Simulation summary

- ZrMoN₂ [P3̄m1, no. 164]: PET-OMat-S (machine-learned potential) shear modulus (Hill average) 147.2 GPa, Young's modulus (Hill average) 371.2 GPa, elastic constant C11 393.4 GPa, elastic constant C12 121.1 GPa, elastic constant C13 213.2 GPa, elastic constant C33 514.5 GPa
- Ti6CN5 [P-3m1]: PET-MAD-S 1.6 (machine-learned potential) shear modulus (Hill average) 160.0 GPa, Young's modulus (Hill average) 396.1 GPa, elastic constant C11 455.8 GPa, elastic constant C12 139.6 GPa, elastic constant C13 163.7 GPa, elastic constant C33 423.8 GPa
- cubic Li3Bi [Fm-3m]: SCAN (remark: doubtful: the result may have an error that comes from the set-up or the analysis) shear modulus (Hill average) 10.38 GPa, Young's modulus (Hill average) 28.17 GPa, elastic constant C11 39.36 GPa, elastic constant C12 29.51 GPa, elastic constant C44 17.02 GPa
- LiCd7 [P-6m2]: MACE-MPA-0 (machine-learned potential) shear modulus (Hill average) 5.52 GPa, Young's modulus (Hill average) 15.69 GPa, elastic constant C11 39.10 GPa, elastic constant C12 31.38 GPa, elastic constant C13 29.77 GPa, elastic constant C33 41.86 GPa
- ordered Pt₂In₀.₅Ga₀.₅ [P6̄m2, no. 187]: MACE-MPA-0 (machine-learned potential) shear modulus (Hill average) 22.53 GPa, Young's modulus (Hill average) 64.99 GPa, elastic constant C11 245.4 GPa, elastic constant C12 216.3 GPa, elastic constant C13 124.7 GPa, elastic constant C33 279.7 GPa
- TaAs₂ [I4/mmm, no. 139]: MACE-MPA-0 (machine-learned potential) shear modulus (Hill average) 97.15 GPa, Young's modulus (Hill average) 241.1 GPa, elastic constant C11 332.8 GPa, elastic constant C12 160.9 GPa, elastic constant C13 87.01 GPa, elastic constant C33 171.9 GPa
- MnNiBi₂ [P3̄m1, no. 164]: SevenNet-l3i5 (machine-learned potential) shear modulus (Hill average) 27.31 GPa, Young's modulus (Hill average) 73.12 GPa, elastic constant C11 96.32 GPa, elastic constant C12 55.57 GPa, elastic constant C13 64.74 GPa, elastic constant C33 128.8 GPa
- rutile SnO2 [P42/mnm]: PET-MAD-S 1.6 (machine-learned potential) shear modulus (Hill average) 98.51 GPa, Young's modulus (Hill average) 254.1 GPa [experiment: shear modulus = 101.8 GPa (rutile), Young's modulus = 263 GPa (298 K)]
- Nb2Cd3As4 [P-43m]: MACE-MPA-0 (machine-learned potential) shear modulus (Hill average) 16.96 GPa, Young's modulus (Hill average) 46.41 GPa, elastic constant C11 81.91 GPa, elastic constant C12 47.29 GPa, elastic constant C44 16.72 GPa, Poisson's ratio (Hill average) 0.368
- ordered In₀.₆Ga₀.₄Sb [R3m, no. 160]: MACE-MPA-0 (machine-learned potential) shear modulus (Hill average) 19.99 GPa, Young's modulus (Hill average) 52.06 GPa, elastic constant C11 75.88 GPa, elastic constant C12 29.86 GPa, elastic constant C13 24.88 GPa, elastic constant C33 83.94 GPa
- wurtzite ZnTe: PET-OMat-S (machine-learned potential) shear modulus (Hill average) 20.93 GPa, Young's modulus (Hill average) 53.61 GPa, elastic constant C11 70.78 GPa, elastic constant C12 31.19 GPa, elastic constant C13 19.00 GPa, elastic constant C33 86.41 GPa [experiment: ZnTe (F-43m): shear modulus = 23.5 GPa, Young's modulus = 61.1 GPa]
- wurtzite InAs [P63mc]: PBE (remark: doubtful) shear modulus (Hill average) 23.58 GPa, Young's modulus (Hill average) 60.97 GPa, elastic constant C11 82.39 GPa, elastic constant C12 38.55 GPa, elastic constant C13 25.18 GPa, elastic constant C33 99.10 GPa [experiment: InAs (F-43m): shear modulus = 28 GPa, Young's modulus = 74 GPa]
- ZrNi₄Pd [F4̄3m, no. 216]: SevenNet-l3i5 (machine-learned potential) shear modulus (Hill average) 68.67 GPa, Young's modulus (Hill average) 183.4 GPa, elastic constant C11 264.1 GPa, elastic constant C12 146.5 GPa, elastic constant C44 76.20 GPa, Poisson's ratio (Hill average) 0.335
- Sc₂AlN₃ [Immm, no. 71]: r2SCAN shear modulus (Hill average) 162.9 GPa, Young's modulus (Hill average) 393.6 GPa, Poisson's ratio (Hill average) 0.208, longitudinal speed of sound in a polycrystal 10.26 km/s, transverse speed of sound in a polycrystal 6.230 km/s
- Fe [Im3̄m, no. 229], started as bcc: MACE-MPA-0 (machine-learned potential) shear modulus (Hill average) 98.90 GPa, Young's modulus (Hill average) 255.5 GPa, elastic constant C11 292.3 GPa, elastic constant C12 160.6 GPa, elastic constant C44 129.8 GPa [experiment: shear modulus = 84 GPa (α, bcc), Young's modulus = 210 GPa (welded), C11 = 233 GPa (bcc, single crystal, 298 K), C12 = 140 GPa (α, 298 K), C44 = 116 GPa (bcc, 250 K)]
- CuGaO₂ [R3m, no. 160]: MACE-MPA-0 (machine-learned potential) shear modulus (Hill average) 24.99 GPa, Young's modulus (Hill average) 69.02 GPa, elastic constant C11 188.2 GPa, elastic constant C12 128.9 GPa, elastic constant C13 63.62 GPa, elastic constant C33 89.71 GPa